Computed values

ordered Hf0.5Zr0.5O2 in Pc, interstitial H atom paired with an O interstitial, polar orthorhombic phase, Hf and Zr in alternate (001) planes, charge +1, on the O site with 2 Zr at 2.04 to 2.16 Å and 1 Hf at 2.13 Å, atom: O with 1 H at 0.97 Å, 2 Hf at 2.16 to 2.23 Å, 1 Zr at 2.39 Å and 1 O at 2.43 Å, 1.0 Å from the defect / r2SCAN ΔSCF (remark: such values missed their lab check) / O 1s BE shift referenced to the same crystallographic site in the pristine host: 2.54 eV / O 1s core-level shift with respect to the site-averaged pristine bulk value: 2.32 eV / initial-state contribution to the O 1s core-level shift relative to the same site in the perfect crystal: 1.83 eV / final-state contribution to the O 1s core-level shift relative to the same site in the perfect crystal: 0.71 eV
low quartz (SiO2), F replacing O paired with Mg replacing Si, charge -1, atom: O with 1 Si at 1.56 Å and 1 Mg at 1.86 Å, 1.9 Å from the defect / HSE06 ΔSCF on r2SCAN geometries (remark: such values missed their lab check) / EB(O 1s) − EB(O 1s, perfect crystal): -3.32 eV